Calculated properties

Eu(OH)Br in C2/m; DFT (r2SCAN); Eu atomic magnetic moment μ(Eu) 6.73 Bohr magnetons
FePt2 in C2/m; DFT (r2SCAN); Fe atomic magnetic moment μ(Fe) 3.41 Bohr magnetons
PbFe2PaO8 in I-4m2; r²SCAN+U; Pa atomic magnetic moment μ(Pa) -0.04 Bohr magnetons
Sr4PdGa in C2/c; DFT (r2SCAN); Ga atomic magnetic moment μ(Ga) 0.04 Bohr magnetons
Tl2AuSn3S8 in R3m; r²SCAN+rVV10; Au atomic magnetic moment μ(Au) 0.15 Bohr magnetons
Ca2YMg3 in P4/mmm; DFT (r2SCAN); Y atomic magnetic moment μ(Y) 0.16 Bohr magnetons
Co5Ni4 in I4/mmm; DFT (r2SCAN); Ni atomic magnetic moment μ(Ni) 0.70 Bohr magnetons
Mn6Ge2B in P-62m; DFT (r2SCAN); Ge atomic magnetic moment μ(Ge) -0.18 Bohr magnetons; B atomic magnetic moment μ(B) -0.29 Bohr magnetons